Q: What does r2SCAN give for the N_i-O_i defect pair in cobalt (space group Fm3̄m, No. 225) (supercell with 108 lattice sites)?
A: The N-O distance (in the most stable configuration found) is 2.54 Å.